First-principles data

| Compound | Symmetry | Case | Theory | Remark | Resistivity ρ at 300 K [uOhm cm] |
|---|---|---|---|---|---|
| orthorhombic LuAu<sub>4</sub>In | Cmmm | - | r2SCAN | - | 16.6 |
| tetragonal CaPd<sub>2</sub>PGe | I4mm | - | r2SCAN | - | 29.0 |
| tetragonal BaAl<sub>3</sub>Si | I4mm | at the lattice parameters of BaGa<sub>3</sub>Si | r2SCAN | - | 18.5 |
| ScPd2Zn | P4/mmm | - | PBEsol | - | 16.6 |
| TaTiVSi6 | Fmm2 | - | r2SCAN | - | 24.3 |
| cubic TiCu<sub>2</sub>Ga | Fm-3m | - | r2SCAN | - | 18.2 |
| tetragonal Ti<sub>2</sub>ZnGa | P4/mmm | - | r2SCAN | - | 23.8 |
| orthorhombic IrCuAl<sub>2</sub> | Cmme | - | PBEsol | doubtful | 26.5 |
| cubic Sr<sub>2</sub>AgZn | Fm-3m | - | PBEsol | - | 20.8 |
| tetragonal TaRhIr<sub>2</sub> | P4/mmm | - | r2SCAN | - | 8.3 |
| cubic Zr<sub>2</sub>MoRh | Fm-3m | - | PBEsol | - | 16.1 |
| trigonal BaLaCu<sub>2</sub>Zn<sub>2</sub> | P-3m1 | - | PBEsol | - | 29.3 |
| cubic IrAg<sub>3</sub> | Pm-3m | - | PBEsol | - | 8.8 |
| L12 ZrRh<sub>3</sub> | - | - | r2SCAN | - | 11.9 |
| tetragonal LaZnSi | I4<sub>1</sub>md | - | PBEsol | - | 116.0 |
| Hf2Ti2CN3 | P4mm | - | PBEsol | - | 24.7 |